Task: estimate the DD-PBE0 on HSE06 geometries result for Y replacing Al (Y_Al) in wurtzite AlN [P63mc, hexagonal] (charge +1, spin 1/2, about Cs symmetry, nucleus: Al with 4 N at 1.86 to 1.90 Å, 5.27 Å from the atom with the most spin, mean of 2 alike) (remark: the isotropic part lacks core polarization).
Answer: isotropic ²⁷Al hyperfine coupling a 2.42 MHz and axial ²⁷Al hyperfine coupling b (A∥ = a + 2b) 0.16 MHz

Q: What does PBEsol at r2SCAN's lattice give for the Sc-H pair (Sc_Hf–H_i) in ferroelectric orthorhombic HfO2 (defect charge -2, C1 point symmetry)?
A: The mean distance from H to 2 Hf neighbours (for the defect's H) is 1.979 Å.

Task: estimate the rev-vdW-DF2 result for SiH2I2 adsorbed on Si-terminated C54-TiSi2(111) precovered with 8.8 Br per nm² (1.36 nm² cell) (remark: this method missed its lab check on clean surfaces; the surface itself rearranges; the layer rearranges into a lower form than its reference; the layer has a lower arrangement that the search missed; the search may have missed a lower arrangement of the layer; may include a further rebuilding of the surface; the layer is metastable).
Answer: adsorption energy (negative if bound) -0.42 eV

Q: What does r2SCAN ΔSCF give for a Ga atom (neighbours O at 1.78, 1.85 and 1.95 Å; H at 1.53 Å; nearest metal Ga at 3.17 Å; 1.53 Å from the defect) at an O vacancy holding two H (charge 0; as two H on metals; the missing O was bonded to 1 In and 2 Ga; nearest metals Ga at 1.6 Å, Ga at 2.1 Å, In at 2.4 Å, Ga at 3.2 Å and Ga at 3.6 Å) in amorphous In-Ga oxide (In:Ga = 1:5) (remark: not checked against measurements; a learned potential made the glass)?
A: The core-level Ga 2p binding-energy shift (relative to its element's mean in the defect-free film) is -0.85 eV.

Task: estimate the harmonic transition-state theory on optB88-vdW//rev-vdW-DF2 result for the reaction Ni(iPr-dad)2* → Ni(CH3CH(CH3)NCHCHNC(CH3)CH3)(iPr-dad)* + H* on Ni(111) (iPr-dad: 1,4-diisopropyl-1,4-diazabutadiene) (remark: the same calculation in rev-vdW-DF2 missed its lab check on barriers; the barrier may be far too high, as the path may not begin at the reactant's lowest pose).
Answer: log10 of the forward rate constant in s⁻¹ (200 °C) 6.8, log10 of the forward rate constant in s⁻¹ (300 °C) 8.0, log10 of the forward rate constant in s⁻¹ (400 °C) 8.9 and log10 of the reaction probability per collision from the gas (300 °C) 0.0

Q: What does r2SCAN+rVV10 give for the reaction Sc(tfac)* + 2 F* → Sc vacancy + ScF2(tfac)(g) (tfac = trifluoroacetylacetonate) at a top Sc atom (originally bonded to 5 F) on 5-fold site on the ScF3(100) surface (surface area of 1.62 nm² per cell) (remark: not checked against measurements; includes a rearrangement of the surface; the vacancy's form may be peculiar to r2SCAN+rVV10)?
A: The desorption energy of the etch product is 5.69 eV.

Q: What does G0W0@ωB97X-D3(BJ)//ωB97X-D3(BJ) give for gaseous VMe (name: methylvanadium) (remark: not checked against measurements)?
A: The binding energy of occupied level 1 (counted from the highest, with levels of like energy grouped) is 6.8 eV, the binding energy of occupied level 2 (counted from the highest, with levels of like energy grouped) is 7.9 eV, the binding energy of occupied level 3 (counted from the highest, with levels of like energy grouped) is 8.6 eV, the binding energy of occupied level 4 (counted from the highest, with levels of like energy grouped) is 8.8 eV, the binding energy of occupied level 5 (counted from the highest, with levels of like energy grouped) is 9.2 eV and the binding energy of occupied level 6 (counted from the highest, with levels of like energy grouped) is 12.9 eV.

Q: What does HSE06 on r2SCAN geometries give for a Zn atom (bonded to 4 O; 3.71 Å from the defect) at an O vacancy holding one H (charge +1; as H on metal; the missing O was bonded to 2 In and 2 Zn; nearest metals Zn at 1.9 Å, Zn at 1.9 Å, In at 2.1 Å, In at 2.5 Å and Zn at 3.7 Å) in amorphous oxide with a metal composition of In:Ga:Zn = 3:1:1 (remark: such values missed their lab check; a learned potential made the glass)?
A: The quadrupole coupling C_Q of ⁶⁷Zn is -29.0 MHz.

Q: What does HISS give for an O vacancy with added 2 H near the interface of SiO2 on Si(001) (model 2) (5.2 Å into the amorphous SiO2 from interface 1) (remark: one site in one model; shallow levels aren't counted)?
A: The stable charge across the gap of Si is 0.00 e.

Task: estimate the hybrid DFT (HSE06) result for Mg on Si's site next to interstitial Na in α-quartz SiO2 [P3221] (in its lowest form at each charge) (remark: it may have changed its form; not checked against measurements).
Answer: change in formation energy at -2% biaxial strain in the (001) plane (charge -1, Fermi level at the valence band top) 287 meV

Task: estimate the r2SCAN+rVV10 result for the reaction Si-O + NH3 → Si-NH2 + H-O of one molecule with one Si-O bond in amorphous TiSi2O6 (lowest found in a search over such bonds) (remark: barely checked against measurements; a learned potential made the glass; probably about 0.2 eV too low, to judge by coupled cluster on molecules; the search is unsure in glasses with a metal).
Answer: transition-state energy (relative to the free gas and the empty glass) -0.18 eV

Task: estimate the r2SCAN on HSE06 geometries result for N on C's site next to S on C's site in C [Fd-3m] (charge 0, spin 1/2, about Cs symmetry, nucleus: S with 3 C at 1.67 to 1.77 Å, part of the defect and with the most spin) (remark: this charge is never the stable one).
Answer: quadrupole coupling eQVzz/h of ³³S 33.4 MHz and net spin on the atom (in its Voronoi cell) 0.249 electrons

Q: What does rev-vdW-DF2 give for an adatom of phosphorus on the NiAl(100) surface terminated by aluminum atoms (1.5 P/nm², most stable site) (remark: this method missed its lab check on pure metals; the clean slab may be magnetic)?
A: The adsorption energy (P taken from gaseous PH3 minus 3/2 H2, negative if exothermic) is -1.98 eV.

Task: estimate the DFT (r2SCAN) result for Os at an interstitial site (Os_i) in IrO2 [P42/mnm, tetragonal] (remark: not checked against measurements; it pushes an atom of Ir off its site).
Answer: solution energy (against bulk Os) 5.60 eV

Q: What does DFT (r2SCAN) give for the Be-vacancy pair (Be_Al–Va_As) in zinc-blende AlAs [F-43m, cubic] (in the q = +2 charge state) (remark: such values missed their lab check; one k-point can split like atoms by about 0.3 eV)?
A: The initial-state As 3d binding-energy shift from the perfect crystal (mean over 3 atoms 2.8 Å from the defect's centre) is 0.36 eV, the initial-state As 3d binding-energy shift from the perfect crystal (mean over 2 atoms 4.3 Å from the defect's centre) is 0.77 eV and the initial-state As 3d binding-energy shift from the perfect crystal (mean over 3 atoms 5.4 Å from the defect's centre) is 0.82 eV.

Task: estimate the r2SCAN+rVV10 result for the band of the bend of OH bonded to Ga and In (the higher in wavenumber of 2 such; one mode per cell) at the reacting site after the step O-H* + TiCl4 → O-TiCl3* + HCl on OH-terminated amorphous InGaZnO4 (6.9 OH nm⁻²) (in-plane cell area of 1.2 nm²) (remark: not checked against measurements; one small patch, and a learned potential made the glass; the product may have lower forms).
Answer: infrared intensity (per cell, field normal to the surface) 0.3 km/mol